Calculated properties

HfTiNb8 in Cmmm, +4.5% biaxial strain in the (010) plane | HSE | density of states within about 0.2 eV of the Fermi level 1.084 states/eV per atom
Rh2ZnIn in P4/mmm, -1% biaxial strain in the (110) plane | HSE | density of states within about 0.2 eV of the Fermi level 0.261 states/eV per atom | mean Fermi velocity 7.631 10⁵ m/s | energy relative to the unstrained cell 3.256 meV/atom | mean in-plane stress, positive in tension -3.572 GPa
Ru₅Si₄Ta in P4/mmm, +1.5% biaxial strain parallel to (110), zero out-of-plane strain | HSE | density of states within about 0.2 eV of the Fermi level 0.300 states/eV per atom | mean in-plane stress, positive in tension 8.278 GPa
ZrMoN in P4/nmm | GGA-PBEsol | density of states within about 0.2 eV of the Fermi level 0.424 states/eV per atom
GeSi in R3, pressurized to 5 GPa | HSE | density of states within about 0.2 eV of the Fermi level 0.046 states/eV per atom
AgCa₂Zn in P4/mmm | HSE | density of states within about 0.2 eV of the Fermi level 0.635 states/eV per atom
Lu₄N₂SSn in P6̄m2 | vdW-DF2 | density of states within about 0.2 eV of the Fermi level 0.323 states/eV per atom
C₂SV₄Zn in P6̄m2 | DFT-LDA | density of states within about 0.2 eV of the Fermi level 0.662 states/eV per atom
As₂Ru₂Sr in I4/mmm | r²SCAN+rVV10 | density of states within about 0.2 eV of the Fermi level 0.324 states/eV per atom
epsilon-Au₃In | HSE12s | density of states within about 0.2 eV of the Fermi level 0.264 states/eV per atom
Cu₄LaPd in Cmmm | GGA-PBEsol | density of states within about 0.2 eV of the Fermi level 0.480 states/eV per atom | shear modulus (Hill average) 46.80 GPa | Young's modulus (Hill average) 124.8 GPa | Poisson's ratio (Hill average) 0.333 | longitudinal speed of sound in a polycrystal 4.590 km/s | transverse speed of sound in a polycrystal 2.295 km/s
Ge₃Pb₄Sn in Cm | r²SCAN | density of states within about 0.2 eV of the Fermi level 0.448 states/eV per atom
AlAs₂GaSb₄ in Cm | HSE | density of states within about 0.2 eV of the Fermi level 0.165 states/eV per atom
AlAuLa in P6̄2m | r²SCAN | density of states within about 0.2 eV of the Fermi level 0.438 states/eV per atom
Fe₆GeSn in P4/mmm | BEEF-vdW | density of states within about 0.2 eV of the Fermi level 0.822 states/eV per atom | spin polarisation near the Fermi level -21.37 % | largest spin moment on one atom 2.407 μB
CuGeRh₂ in Fm3̄m | rev-vdW-DF2 | density of states within about 0.2 eV of the Fermi level 0.427 states/eV per atom | mean Fermi velocity 4.866 10⁵ m/s